rhombohedral C₄Cl₃CoO₄Si (space group #146), -1.5% uniaxial strain parallel to [11-20]
functional: r2SCAN+D3(BJ)
energy relative to the unstrained cell: 0.070 meV/atom
uniaxial stress, positive in tension: -0.070 GPa

In5N2PAs2 (space group Imm2)
functional: PET-MAD-S 1.6 (machine-learned potential)
elastic Debye temperature: 289.8 K

orthorhombic NbTaZr₂Ge₂ (space group #71), +2.4% (001) biaxial strain
functional: DFT (LDA)
remark: doubtful: the average over energy may be far from the value at the Fermi level itself, and can even change the other way
density of states within about 0.2 eV of the Fermi level: 0.528 states/eV per atom

Fe2Pt2Ni3 (space group Cmmm), +1% uniaxial strain along [100]
functional: PBEsol+DMFT
largest lasting moment of a d shell in the paramagnet: 2.232 μB
largest instantaneous moment of a d shell: 2.597 μB

Cu6CoNi (space group P-6m2)
functional: DFT-r2SCAN
density of states within about 0.2 eV of the Fermi level: 0.474 states/eV per atom
largest spin moment on one atom: 1.895 μB

HgMnSSe (space group Cm), on the lattice of HgZnSSe
functional: DFT-HSE06
magnetic moment: 1.25 μB/atom

monoclinic tricalcium divanadate (space group #5)
functional: DFT-PBEsol
volume: 12.6 Å³/atom

rhombohedral Ru₂Te₃ (space group #148)
functional: DFT-HSE06
calculated band gap: 0.00 eV

tetragonal IrRbCsCl₄Br₂ (space group #119)
functional: DFT-r2SCAN
magnetic moment: 0.11 μB/atom

rhombohedral Cd₃Mg₂Se₃Te₂ (space group #160), -1.5% (10-10) biaxial strain
functional: DFT-r2SCAN
lattice constant a: 4.454 Å
lattice constant c: 53.13 Å
density: 4.868 g/cm³
mean distance to the nearest neighbour: 2.643 Å
shortest distance from Mg to its first shell of neighbours: 2.548 Å
longest distance from Mg to its first shell of neighbours: 2.737 Å

Co2Cu5Ni5 (space group C2/m)
functional: DFT-r2SCAN
density: 9.209 g/cm³
mean distance to the nearest neighbour: 2.458 Å
lattice constant a: 10.61 Å
lattice constant b: 3.450 Å
lattice constant c: 8.017 Å
β of the conventional cell: 116.3 °

tetragonal AlGa₄Ir (space group #140)
functional: DFT-HSE06
volume: 16.7 Å³/atom

WFe2Pt (space group I-4m2)
functional: DFT-r2SCAN
remark: doubtful
orbital moment of the most magnetic element: 0.085 μB

tetragonal ReRb₂CsO₄ (space group #82), -2.4% uniaxial strain parallel to [110]
functional: PET-OMAD-S (machine-learned potential)
volume: 21.4 Å³/atom

monoclinic TiGa₄O₈ (space group #12), under an applied pressure of 2 GPa
functional: PET-OMat-S (machine-learned potential)
volume: 11.5 Å³/atom

CoNi3Se4 (space group P-43m)
functional: DFT (LDA)
magnetic moment: 0.14 μB/atom